First-principles data

[LAK] KAgAlGaS4 (I-4) (remark: doubtful: it includes the strain energy of another functional's geometry): energy of mixing from KAgGa2S4 and KAgAl2S4 in the I-42m structure = 0.373 meV/atom